| compound | space group | functional | result |
|---|---|---|---|
| cubic Fe4VHf | F-43m, #216 | DFT (r2SCAN) | free-carrier plasma frequency 3.73 eV; √⟨v_F²⟩ 3.00 ×10⁵ m/s; resistivity–mean free path product (ρλ) 12.1 ×10⁻¹⁶ Ω m²; current spin polarisation P 39 % |
| TaWSi | Pnma | DFT (r2SCAN) | free-carrier plasma frequency 4.14 eV; √⟨v_F²⟩ 4.31 ×10⁵ m/s; resistivity–mean free path product (ρλ) 13.4 ×10⁻¹⁶ Ω m²; lowest plasma frequency ω_p 3.58 eV; ω_p,max 4.95 eV; ρλ product along the best axis 9.96 ×10⁻¹⁶ Ω m² |
| FeSn3 | Cmce | DFT (r2SCAN) | free-carrier plasma frequency 4.09 eV; √⟨v_F²⟩ 6.05 ×10⁵ m/s; resistivity–mean free path product (ρλ) 21.7 ×10⁻¹⁶ Ω m²; lowest plasma frequency ω_p 3.86 eV; ω_p,max 4.25 eV; ρλ product along the best axis 19.6 ×10⁻¹⁶ Ω m² |
| trigonal Ti6CN | P-31c, #163 | DFT (r2SCAN) | free-carrier plasma frequency 1.76 eV; √⟨v_F²⟩ 1.45 ×10⁵ m/s; resistivity–mean free path product (ρλ) 25.1 ×10⁻¹⁶ Ω m²; lowest plasma frequency ω_p 1.65 eV; ω_p,max 1.81 eV; ρλ product along the best axis 23.2 ×10⁻¹⁶ Ω m² |
| PdGa3 | Cmcm | DFT (r2SCAN) | free-carrier plasma frequency 5.78 eV; √⟨v_F²⟩ 9.51 ×10⁵ m/s; resistivity–mean free path product (ρλ) 14.5 ×10⁻¹⁶ Ω m²; lowest plasma frequency ω_p 5.13 eV; ω_p,max 6.83 eV; ρλ product along the best axis 10.5 ×10⁻¹⁶ Ω m² |
| Ti3Nb | I4/mmm | DFT (r2SCAN) | free-carrier plasma frequency 3.99 eV; √⟨v_F²⟩ 3.02 ×10⁵ m/s; resistivity–mean free path product (ρλ) 10.5 ×10⁻¹⁶ Ω m²; lowest plasma frequency ω_p 3.89 eV; ω_p,max 4.18 eV; ρλ product along the best axis 10.4 ×10⁻¹⁶ Ω m² |
| monoclinic Pd4Y3La | Pm, #6 | DFT (r2SCAN) | free-carrier plasma frequency 3.23 eV; √⟨v_F²⟩ 3.72 ×10⁵ m/s; resistivity–mean free path product (ρλ) 18.3 ×10⁻¹⁶ Ω m²; lowest plasma frequency ω_p 2.63 eV; ω_p,max 3.71 eV; ρλ product along the best axis 13.9 ×10⁻¹⁶ Ω m² |
| tetragonal AlPd5Ta | P4/mmm, #123 | DFT (r2SCAN) | free-carrier plasma frequency 2.94 eV; √⟨v_F²⟩ 4.00 ×10⁵ m/s; resistivity–mean free path product (ρλ) 29.5 ×10⁻¹⁶ Ω m²; lowest plasma frequency ω_p 2.03 eV; ω_p,max 3.30 eV; ρλ product along the best axis 24.1 ×10⁻¹⁶ Ω m² |
| monoclinic AuPdSe4 | C2/m, #12 | DFT (r2SCAN) | free-carrier plasma frequency 4.83 eV; √⟨v_F²⟩ 7.36 ×10⁵ m/s; resistivity–mean free path product (ρλ) 16.5 ×10⁻¹⁶ Ω m²; lowest plasma frequency ω_p 3.02 eV; ω_p,max 5.65 eV; ρλ product along the best axis 12.6 ×10⁻¹⁶ Ω m² |
| hexagonal GeNb4Se8 | P6_3/mmc, #194 | DFT (r2SCAN) | free-carrier plasma frequency 1.32 eV; √⟨v_F²⟩ 2.08 ×10⁵ m/s; resistivity–mean free path product (ρλ) 63.4 ×10⁻¹⁶ Ω m²; lowest plasma frequency ω_p 0.79 eV; ω_p,max 1.52 eV; ρλ product along the best axis 49.2 ×10⁻¹⁶ Ω m² |
| tetragonal In2Pd8S | P4/mmm, #123 | DFT (r2SCAN) | free-carrier plasma frequency 3.02 eV; √⟨v_F²⟩ 4.23 ×10⁵ m/s; resistivity–mean free path product (ρλ) 25.6 ×10⁻¹⁶ Ω m²; lowest plasma frequency ω_p 2.74 eV; ω_p,max 3.15 eV; ρλ product along the best axis 21.8 ×10⁻¹⁶ Ω m² |
| orthorhombic CuRhZr2 | Amm2, #38 | DFT (r2SCAN) | free-carrier plasma frequency 3.38 eV; √⟨v_F²⟩ 3.05 ×10⁵ m/s; resistivity–mean free path product (ρλ) 14.6 ×10⁻¹⁶ Ω m²; lowest plasma frequency ω_p 3.13 eV; ω_p,max 3.54 eV; ρλ product along the best axis 12.8 ×10⁻¹⁶ Ω m² |
| orthorhombic Co5Fe2Hf2 | Fmmm, #69 | DFT (r2SCAN) | free-carrier plasma frequency 3.14 eV; √⟨v_F²⟩ 2.65 ×10⁵ m/s; resistivity–mean free path product (ρλ) 16.6 ×10⁻¹⁶ Ω m²; lowest plasma frequency ω_p 2.30 eV; ω_p,max 3.53 eV; ρλ product along the best axis 14.5 ×10⁻¹⁶ Ω m² |
| tetragonal Sn2Ni9V | P4/mmm, #123 | DFT (r2SCAN) | free-carrier plasma frequency 2.01 eV; √⟨v_F²⟩ 2.13 ×10⁵ m/s; resistivity–mean free path product (ρλ) 27.9 ×10⁻¹⁶ Ω m²; lowest plasma frequency ω_p 1.58 eV; ω_p,max 2.20 eV; ρλ product along the best axis 24.1 ×10⁻¹⁶ Ω m² |
| monoclinic Ir5NiV6 | P2/m, #10 | DFT (r2SCAN) | free-carrier plasma frequency 3.66 eV; √⟨v_F²⟩ 3.03 ×10⁵ m/s; resistivity–mean free path product (ρλ) 12.6 ×10⁻¹⁶ Ω m²; lowest plasma frequency ω_p 3.02 eV; ω_p,max 4.13 eV; ρλ product along the best axis 10.4 ×10⁻¹⁶ Ω m² |
| orthorhombic La4N3F | Cmmm, #65 | DFT (r2SCAN) | free-carrier plasma frequency 4.22 eV; √⟨v_F²⟩ 6.19 ×10⁵ m/s; resistivity–mean free path product (ρλ) 17.8 ×10⁻¹⁶ Ω m²; lowest plasma frequency ω_p 3.92 eV; ω_p,max 4.51 eV; ρλ product along the best axis 15.8 ×10⁻¹⁶ Ω m² |